DFT results

A Hf_Y-N_O pair in cubic yttrium(III) oxide (charge -1, spin 1/2, on the Y site with 6 O at a mean 2.28 Å, about C1 symmetry, nucleus: Hf with 1 N at 2.03 Å and 5 O at 2.09 to 2.35 Å, part of the defect, 3.58 Å from the atom with the most spin) was studied in PBEsol on HSE06 geometries (remark: hardly checked against measurements for such a metal; the isotropic part lacks core polarization), where its ¹⁷⁷Hf isotropic hyperfine parameter a_iso equals 15.6 MHz and its ¹⁷⁷Hf dipolar HFC A_dip (A∥ = A_iso + 2A_dip) equals -0.11 MHz. a Ge vacancy near the interface of SiO2 on Si0.5Ge0.5(001) strained to Si (9.1 Å into the Si0.5Ge0.5 from interface 2, at a site bonded to 2 Ge + 2 Si) was studied in HSE06 (remark: one site in one model; not converged with the cell's size; this method missed its lab check), where its 0/-1 CTL relative to the Si0.5Ge0.5 VBM equals 0.15 eV, its distance below the Si0.5Ge0.5 CBM of the Fermi level at which charge states 0 and -1 have equal formation energy equals 0.59 eV, its (0/-1) charge transition level above the VBM of amorphous SiO2 equals 4.85 eV and its trap depth below the conduction band of amorphous SiO2, 0/-1 transition equals 2.62 eV.